DFT results

r2SCAN predicts that Ho2Mg3Ga6Al9 (R-3m, rhombohedral) has a spectral bandwidth of optical hyperbolicity of 0.00 eV, a metric chroma (C*) of 1, a L* of 91, a red–green coordinate a* of 0.00, a b* color value (+ yellow, − blue) of 0.0 and a minimum plasma energy over polarizations of 5.16 eV.

r2SCAN gives LaPo (Fm-3m, cubic) a spectral bandwidth of optical hyperbolicity of 0.00 eV, a metric chroma (C*) of 18, a L* of 46, a red–green coordinate a* of 18, a b* color value (+ yellow, − blue) of -4 and a minimum plasma energy over polarizations of 4.64 eV.

r2SCAN gives PtAlSn (F-43m, cubic) a spectral bandwidth of optical hyperbolicity of 0.00 eV, a metric chroma (C*) of 24, a L* of 62, a red–green coordinate a* of 23, a b* color value (+ yellow, − blue) of -8 and a minimum plasma energy over polarizations of 7.24 eV.

r2SCAN gives CaAlSi4 (R-3m) a spectral bandwidth of optical hyperbolicity of 0.00 eV, a metric chroma (C*) of 6, a L* of 72, a red–green coordinate a* of 1, a b* color value (+ yellow, − blue) of -6 and an integrated solar absorptance A_sol of an optically flat surface of 58 %.

r2SCAN predicts that La4NdO3 (P63/mmc, hexagonal) has a spectral bandwidth of optical hyperbolicity of 0.00 eV, a metric chroma (C*) of 9, a L* of 77, a red–green coordinate a* of 0.00, a b* color value (+ yellow, − blue) of 9 and a minimum plasma energy over polarizations of 1.42 eV.

r2SCAN predicts that Co3GeSi5 (P-3m1, trigonal) has a spectral bandwidth of optical hyperbolicity of 0.00 eV, a metric chroma (C*) of 11, a L* of 61, a red–green coordinate a* of 5, a b* color value (+ yellow, − blue) of -10 and a minimum plasma energy over polarizations of 5.25 eV.

r2SCAN predicts that Pt2Al3Ge (Pnma, orthorhombic) has a spectral bandwidth of optical hyperbolicity of 0.00 eV, a metric chroma (C*) of 31, a L* of 84, a red–green coordinate a* of 3, a b* color value (+ yellow, − blue) of 31 and a minimum plasma energy over polarizations of 5.55 eV.

r2SCAN predicts that Mg2Ga4Al (I4/mmm, tetragonal) has a spectral bandwidth of optical hyperbolicity of 0.00 eV, a metric chroma (C*) of 1, a L* of 87, a red–green coordinate a* of -1, a b* color value (+ yellow, − blue) of 0.0 and a minimum plasma energy over polarizations of 3.97 eV.

r2SCAN gives Pt12Ga3Sb (P4/mmm, tetragonal) a spectral bandwidth of optical hyperbolicity of 0.00 eV, a metric chroma (C*) of 0.0, a L* of 83, a red–green coordinate a* of 0.00, a b* color value (+ yellow, − blue) of 0.0 and a minimum plasma energy over polarizations of 1.44 eV.

r2SCAN predicts that Ti5Ge2N8 (Cmmm) has a spectral bandwidth of optical hyperbolicity of 0.15 eV, a metric chroma (C*) of 10, a L* of 62, a red–green coordinate a* of 8, a b* color value (+ yellow, − blue) of 7 and a minimum plasma energy over polarizations of 1.89 eV.

r2SCAN gives CuGaAl (F-43m, cubic) a spectral bandwidth of optical hyperbolicity of 0.00 eV, a metric chroma (C*) of 24, a L* of 71, a red–green coordinate a* of 6, a b* color value (+ yellow, − blue) of -24 and a minimum plasma energy over polarizations of 8.42 eV.

r2SCAN predicts that LiTi6N7 (R-3, rhombohedral) has a spectral bandwidth of optical hyperbolicity of 0.00 eV, a metric chroma (C*) of 29, a L* of 59, a red–green coordinate a* of 27, a b* color value (+ yellow, − blue) of 13 and a minimum plasma energy over polarizations of 4.34 eV.

r2SCAN gives Nb3Mo2TcAl2 (C2) a spectral bandwidth of optical hyperbolicity of 0.00 eV, a metric chroma (C*) of 1, a L* of 80, a red–green coordinate a* of 0.00, a b* color value (+ yellow, − blue) of -1 and a minimum plasma energy over polarizations of 2.54 eV.

r2SCAN gives 1T-Nb2CS2 a spectral bandwidth of optical hyperbolicity of 0.78 eV, a metric chroma (C*) of 6, a L* of 66, a red–green coordinate a* of -2, a b* color value (+ yellow, − blue) of -5 and a minimum plasma energy over polarizations of 1.18 eV.

r2SCAN predicts that La3Al4O7 (I4/mmm, tetragonal) has a spectral bandwidth of optical hyperbolicity of 0.26 eV, a metric chroma (C*) of 14, a L* of 60, a red–green coordinate a* of 2, a b* color value (+ yellow, − blue) of 14 and a minimum plasma energy over polarizations of 0.74 eV.

r2SCAN predicts that Zr2CN (I41/amd, tetragonal) has a spectral bandwidth of optical hyperbolicity of 0.00 eV, a metric chroma (C*) of 17, a L* of 56, a red–green coordinate a* of 17, a b* color value (+ yellow, − blue) of 3 and a minimum plasma energy over polarizations of 4.83 eV.